K₂CuIrH₆(11-20) surface [P-3m1, no. 164] (film thickness 11.3 Å) was studied in HSE, where its γ_surf equals 0.32 J m⁻².

Nb₅Al₃(101) surface [I4/mcm, no. 140] (film thickness 4.5 Å) was studied in HSE (remark: doubtful: it includes the strain energy of another functional's geometry), where its γ_surf equals 2.17 J m⁻².

Within SevenNet-0 (machine-learned potential), CsYSnCl₆(11-20) surface [P312, no. 149] (film thickness 3.6 Å) is found to have a γ_surf of 0.14 J m⁻².

Ag₂TeS(100) surface [Cmc2₁, no. 36] (film thickness 4.4 Å) was studied in r²SCAN, where its γ_surf equals 0.25 J m⁻².

Within GGA-PBEsol, SrRhF₆(11-20) surface [R-3m, no. 166] (film thickness 3.6 Å) is found to have a γ_surf of 0.19 J m⁻².

Within LDA, Ti₄NiGaN₂(11-20) surface [P-6m2, no. 187] (film thickness 5.9 Å) (remark: doubtful: it includes the strain energy of another functional's geometry) is found to have a γ_surf of 2.35 J m⁻².

Within HSE, AgInSn₃(001) surface [C2/m, no. 12] (film thickness 17.4 Å) (remark: doubtful: it includes the strain energy of another functional's geometry) is found to have a γ_surf of 0.53 J m⁻².

TiMnO₄(100) surface [I-4m2, no. 119] (film thickness 7.4 Å) was studied in BLYP (remark: doubtful: it includes the strain energy of another functional's geometry), where its γ_surf equals 0.45 J m⁻².

Within AM05, GaAl₃P₂Sb₂(010) surface [Cm, no. 8] (film thickness 10.3 Å) (remark: doubtful: it includes the strain energy of another functional's geometry) is found to have a γ_surf of 0.64 J m⁻².

Within HISS, Zr₆AlO(11-20) surface [R-3, no. 148] (film thickness 8.4 Å) (remark: doubtful: it includes the strain energy of another functional's geometry) is found to have a γ_surf of 2.17 J m⁻².

The (001) face of InBr₂ (indium dibromide) [Pnna, no. 52] (film thickness 5.2 Å) was studied in r²SCAN, where its γ_surf equals 0.05 J m⁻².

Cu₂Al(001) surface [I4₁/amd, no. 141] (film thickness 22.2 Å) was studied in GGA-PBEsol, where its γ_surf equals 1.63 J m⁻².